Simulation summary

With rev-vdW-DF2, we obtain for TiF<sub>2</sub>(ads) on TiSi<sub>2</sub>(021) (C49 structure, Si termination, a < c < b) (remark: the surface itself rearranges) a nearest surface Si distance from adsorbate Ti of 2.50 angstrom, a minimum Ti-Ti bond length between adsorbate and surface of 3.10 angstrom, a nearest surface Ti distance from adsorbate F of 2.01 angstrom and a longest Ti-F bond length in the adsorbate of 1.93 angstrom.